First-principles data

Al4 As1 P2 Sb1 (space group R3m)
functional: DFT (r2SCAN)
ΔHf: -0.53 eV/atom